Computed values

compound & space group & system & theory & result \\
\hline
rhombohedral In$_2$SnI$_6$ & R3, #146 & - & rev-vdW-DF2 & mean atomic volume 43.0 A^3/atom \\
orthorhombic Ta$_5$In$_3$ & Cmmm, #65 & - & GGA-PBEsol & θ$_D$ from elastic constants 277.1 K \\
tetragonal WPt$_4$Cu$_3$ & I4/mmm, #139 & - & PET-OMat-S (machine-learned potential) & mean atomic volume 14.3 A^3/atom \\
AgCu3Zn4 & P4/mmm & -0.75% uniaxial strain along [001] & LDA & DOS near E$_F$ (about ±0.2 eV) 0.242 states/eV per atom; energy difference ΔE with respect to the unstrained lattice 0.155 meV/atom; uniaxial stress (tension positive) -0.372 GPa \\